lanthanum-doped GaN, hexagonal BN-like polymorph with planarity enforced, 8.33% cation-site doping, in-plane cell vectors of the wurtzite phase's (0001) plane scaled by +3% biaxial strain, one special quasi-random Ga44La4N48 cell by r²SCAN+rVV10 (remark: not checked against measurements) => lattice constant a 3.346 Å, lattice constant c 4.908 Å